First-principles data

Y2CoWO6 [R-3] (on the lattice of Y2CoCrO6) was studied in WC, where its density of electronic states g(E) within roughly 0.2 eV on either side of the Fermi level equals 0.633 states/eV per atom, its spin polarization near the Fermi level equals -19.71 % and its maximum site-projected spin moment equals 1.741 μ_B. Within r2SCAN, BaAgNiAl5 [C2/m] (-1.5% uniaxial strain along [010]) is found to have a longest center-to-vertex distance in the Ni coordination polyhedron of 2.527 Å and a mean ε_trans of 0.279 %. Within r2SCAN, MnTeO3 [P21/c] (remark: not the ground state) is found to have an E_form of -1.49 eV per atom. Within r2SCAN+D3(BJ), Cs6GaBAs4 [C2] is found to have an electron band mass of 0.37 m_0. Within TASK, Hf2SnS5Se [P3m1] (-1.5% biaxial strain in the (0001) plane) is found to have a hole effective mass mh* harmonically averaged over directions of 0.353 m_0. Within r2SCAN, Mg3WO6 [R3] is found to have a c13 of 88.28 GPa, a c33 of 278.6 GPa, a c44 of 81.65 GPa, a Poisson's ratio from the Hill-averaged bulk and shear moduli of 0.271, a longitudinal acoustic velocity (polycrystalline average) of 7.065 km/s and a polycrystalline transverse sound velocity of 3.963 km/s. Within LDA, PbCdSn2Se4 [Imma] (remark: doubtful: it includes the strain energy of another functional's geometry) is found to have an E_form of -0.44 eV per atom. Within r2SCAN, SrLi2O2 [I41/amd] is found to have an E_form of -2.23 eV per atom.